{"compound": "amorphous InGaZnO4 quenched at 270 K/ps", "system": "O atom (bonded to 1 In, 1 Ga and 1 Zn; 3.71 Å from the defect) at an O vacancy (charge +2; the missing O was bonded to 3 In; nearest metals In at 2.3 Å, In at 2.5 Å, In at 2.7 Å, In at 3.2 Å and Ga at 3.5 Å)", "method": "r²SCAN", "remark": "not checked against measurements; a learned potential made the glass; without the cell's charged background, about 0.2 eV higher per unit of positive charge; with the core hole its sign may differ", "initial-state O 1s binding-energy shift (relative to its element's mean in the defect-free film) [eV]": -0.36, "initial-state O 1s binding-energy shift (relative to the same atom without the defect) [eV]": 0.11}